Simulation summary

[HISS] O vacancy near the interface of ZrO₂/SiO₂ on the Si(001) substrate, 0.8 Å into amorphous SiO₂ from interface 3 (second SiO₂/ZrO₂ interface), site bonded to 1 Si and 2 Zr (remark: one site in one model; a nearby site is lower; a lower state of another sort isn't counted; not converged with the cell's size; the same calculation in HSE06 missed its lab check): Et − Ev (+2/0), Si = 0.57 eV